Calculated properties

With PBE+D3(BJ), we obtain for rhombohedral BiSb3Te6 (R3m) an a-axis lattice constant of 4.300 Å, a unit cell dimension c of 59.93 Å, a crystallographic density Dx of 6.954 g/cm³, an average nearest-neighbour interatomic distance of 3.049 Å, a d_min(Bi–first shell) of 3.060 Å and a longest Bi bond length in the first coordination shell of 3.230 Å.
With DFT-PBEsol, we obtain for monoclinic ZrCoGeSi (Pm) a cell volume per atom of 15.1 Å³/atom.
With DFT-PBE, we obtain for an atomically thin sheet of ordered MoS0.5Se1.5 (uniaxial strain of +0.8% parallel to the shortest primitive vector) (remark: doubtful) an ionization potential (IP) of 5.32 eV.
Calculations on LiBeSb (P63/mmc) with DFT-PBE (remark: without LO-TO splitting) yield an ω_max(Γ) of 546 1/cm.
Calculations on monoclinic Al5PAs2Sb2 (Cm) (uniaxial [001] strain of +1.2%) with DFT-PBE (remark: doubtful) yield a me* of 0.37 m₀.
Calculations on KBa4Sb3O (I4/mcm) (+1% uniaxial strain along [001]) with DFT-PBE yield a cell volume per atom of 37.7 Å³/atom.
With PW91, we obtain for trigonal Y3C2I (P-3m1) a me* of 0.34 m₀.
Calculations on tetragonal Ge2SiN4 (I-42d) with HSE06@PBE yield a calculated lowest direct bandgap of 4.048 eV.